Calculated properties

Ru2CuNiAl4 (space group P4mm) | r2SCAN | volume: 12.9 Å³/atom
C10H7F2N3O (space group P-1), under 0.5 GPa pressure | PBEsol+D3(BJ) | calculated smallest direct gap: 3.215 eV
Th2NAsO (space group P1) | MACE-MPA-0+D3(BJ) (machine-learned potential) | formation energy: -2.40 eV/atom
C6N4 (space group P2_1/c) | MVS | electron effective mass: 1.43 m_e
TiOF (space group P4_12_12), in the VOF lattice | HSE06 | largest spin moment on one atom: 0.726 μB
TiW2O8 (space group P-3m1), in the ZrW2O8 lattice | N12 | calculated smallest direct gap: 2.372 eV
MgSn3O4 (space group P4mm), at 0.5 GPa | MACE-MPA-0+D3(BJ) (machine-learned potential) | volume: 17.4 Å³/atom
Ti3TaCd2C2 (space group P3m1), in the Ti3TaIn2C2 lattice | r2SCAN | density of states within about 0.2 eV of the Fermi level: 0.555 states/eV per atom | shear modulus (Hill average): 81.96 GPa | Young's modulus (Hill average): 204.6 GPa | elastic constant C11: 280.0 GPa | elastic constant C12: 69.13 GPa | elastic constant C13: 70.40 GPa